Computed values

With HSE06-D3(BJ)//r2SCAN+rVV10, we obtain for bis(ethylbenzene)molybdenum adsorbed on a full inhibitor layer of acetylacetone (enol) (bound by Hacac + NH2* → C5H7O2* + NH3; 3.4 per nm²), less one molecule per cell, on a-Si3N4 with 4.3 NH2/nm² and 4.3 NH/nm² (1.16 nm² periodic slab model) (remark: not checked against measurements; crowded by its periodic images; one patch of a glass that a learned potential made; the slab has a lower form) an energy of molecular adsorption, with negative values meaning bound of -0.89 eV. With rev-vdW-DF2//r2SCAN+rVV10, we obtain for butanethiol adsorbed on TiN(111), with a full layer of O in the places of the next N, and H on one O in three (0.93 nm² cell) (remark: not checked against measurements) an energy of molecular adsorption, with negative values meaning bound of -0.79 eV. With rev-vdW-DF2//r2SCAN+rVV10, we obtain for dichlorobis(cyclopentadienyl)hafnium adsorbed on a full inhibitor layer of aniline (bound by aniline → C6H6N* + ½ H2; 5.4 per nm²), less one molecule per cell, on bare Cu(111) (1.48 nm² cell) (remark: not checked against measurements) an energy of molecular adsorption, with negative values meaning bound of -0.59 eV. Calculations on TaCl5 adsorbed on a full inhibitor layer of butanethiol (bound by BuSH → C4H9S* + ½ H2; 5.9 per nm²), less one molecule per cell, on Mo(110) (clean surface) (1.54 nm² periodic slab model) with r2SCAN+rVV10 (remark: not checked against measurements; the adsorbed precursor is ionized, so this holds only at about one per cell) yield an energy of molecular adsorption, with negative values meaning bound of -0.76 eV. Calculations on phenol adsorbed on Ru(0001) (clean surface) (1.01 nm² periodic slab model) with rev-vdW-DF2//r2SCAN+rVV10 (remark: this method missed its lab check on desorption) yield an energy of molecular adsorption, with negative values meaning bound of -2.48 eV. With optB88-vdW//r2SCAN+rVV10, we obtain for MoCl5 adsorbed on a full inhibitor layer of pivalic acid (bound by tBuCOOH + OH* → C5H9O2* + H2O; 3.6 per nm²) on amorphous Al2O3 with 7.2 OH per 100 Å² of surface (1.11 nm² periodic slab model) (remark: not checked against measurements; one patch of a glass that a learned potential made; the slab has a lower form) an energy of molecular adsorption, with negative values meaning bound of -0.57 eV. Calculations on (ethylcyclopentadienyl)(pyrrolyl)ruthenium adsorbed on native oxide of tungsten, modeled as amorphous WO3 with 4.1 OH per nm² (1.46 nm² periodic slab model) with rev-vdW-DF2//r2SCAN+rVV10 (remark: not checked against measurements; one patch of a glass that a learned potential made) yield an energy of molecular adsorption, with negative values meaning bound of -1.33 eV. Calculations on bis(tert-butylimido)bis(dimethylamido)molybdenum adsorbed on a full inhibitor layer of trimethoxy(propyl)silane (bound by Si(nPr)(OMe)3 + H* → SiC5H13O2* + CH4O; 2.8 per nm²) on amorphous SiO2 with 4.1 OH per 100 Å² of surface (1.45 nm² periodic slab model) with r2SCAN+rVV10 (remark: not checked against measurements; one patch of a glass that a learned potential made; the slab has a lower form) yield an energy of molecular adsorption, with negative values meaning bound of -0.82 eV. Calculations on HfCl4 adsorbed on a full inhibitor layer of (dimethylamino)trimethylsilane (bound by SiMe3(NMe2) + H* → SiC3H9* + C2H7N; 3.4 per nm²), less one molecule per cell, on amorphous TiO2 with 4.1 OH per 100 Å² of surface (1.46 nm² periodic slab model) with rev-vdW-DF2//r2SCAN+rVV10 (remark: not checked against measurements; includes a rearrangement of the surface; one patch of a glass that a learned potential made) yield an energy of molecular adsorption, with negative values meaning bound of -1.34 eV. Calculations on tetrakis(dimethylamido)hafnium adsorbed on a full inhibitor layer of benzaldehyde (bound by benzaldehyde → C7H5O* + ½ H2; 2.0 per nm²), less one molecule per cell, on W(110) (clean surface) (1.48 nm² periodic slab model) with r2SCAN+rVV10 (remark: not checked against measurements) yield an energy of molecular adsorption, with negative values meaning bound of -2.49 eV. Calculations on bis(cyclopentadienyl)dimethylhafnium adsorbed on a full inhibitor layer of trimethoxy(propyl)silane (bound by Si(nPr)(OMe)3 + H* → SiC5H13O2* + CH4O; 2.5 per nm²) on amorphous HfO2 with 6.7 OH per 100 Å² of surface (1.19 nm² periodic slab model) with optB88-vdW//r2SCAN+rVV10 (remark: not checked against measurements; one patch of a glass that a learned potential made) yield an energy of molecular adsorption, with negative values meaning bound of -0.89 eV. With HSE06-D3(BJ)//r2SCAN+rVV10, we obtain for H2 adsorbed on hydroxylated monoclinic ZrO2(-111), with 4.5 bridging OH per nm², carrying the product of MoCl5 → MoCl4* + Cl* (1.33 nm² cell) (remark: not checked against measurements; the precursor's own reaction is doubtful; the reference surface relaxed to a lower form) an energy of molecular adsorption, with negative values meaning bound of -0.15 eV.